| Formula | Symmetry | Functional | Remark | Energy of formation [eV/atom] |
|---|---|---|---|---|
| Hf3ZrIr4Ni4 | #8 | AM05 | doubtful: it includes the strain energy of another functional's geometry | -0.64 |
| ScPd2AgGa2 | #164 | OFR2 | doubtful: it includes the strain energy of another functional's geometry | -0.60 |
| BaSrSi | #62 | optB88-vdW | doubtful: it includes the strain energy of another functional's geometry | -0.56 |
| K2Sb2STe3 | P1 | r2SCAN | - | -0.66 |
| Zr3Ni4BiAsSb2 | #23 | LDA | doubtful: it includes the strain energy of another functional's geometry | -0.54 |
| La2Cu2O5 | #12 | MACE-MPA-0 (machine-learned potential) | - | -2.31 |
| PdNiSb | #216 | MACE-MPA-0 (machine-learned potential) | - | -0.21 |
| SrRuSi2 | #11 | r2SCAN+rVV10 | - | -0.63 |
| Ba6Mg6AsP5H6 | #157 | vdW-DF-cx | doubtful: it includes the strain energy of another functional's geometry | -0.93 |
| BiSb3SeTe5 | #8 | PET-OMAD-S+D3(BJ) (machine-learned potential) | - | -0.16 |
| ZrTi2MoGe8 | #21 | r2SCAN | - | -0.33 |
| Sr2Pt2SbAs3 | #38 | r2SCAN | - | -0.90 |